## Nb₄Mo₃Pt (Pmmm, #47), under biaxial strain of +3% in the (001) plane
HSE06 results
remark: without LO-TO splitting
highest optical phonon frequency at Γ: 258 cm⁻¹

## BeHgZn₂S₄ (R3m, #160), uniaxially strained by -1.5% along [1-100]
PBEsol results
volume: 19 Å³ per atom

## ScCo₃Al₄ (Im-3m, #229)
LDA results
volume: 13 Å³ per atom

## ordered In₁.₅Ga₀.₅NAs (Cm, #8)
r2SCAN results
a: 12.38 Å
lattice constant b: 3.848 Å
c-axis length: 6.746 Å
mass density: 6.194 g/cm³
mean nearest-neighbour (NN) spacing: 2.200 Å
lattice parameter β (conventional cell): 99.10 degrees

## Rb₂KInBr₄ (P2/m, #10), uniaxially strained by +1% along [001]
PBEsol results
calculated smallest valence-to-conduction band gap at the same k-point: 3.026 eV

## HgP₂ (Pna2₁, #33), uniaxially strained by -1.5% along [001]
PET-OMat-S (machine-learned potential) results
volume: 24 Å³ per atom

## LuRu₂B₂ (I4/mmm, #139)
SevenNet-l3i5 (machine-learned potential) results
E_form: -0.5 eV/atom

## ScBiAs2O8 (Pnc2)
HISS results
calculated bandgap energy: 5.6 eV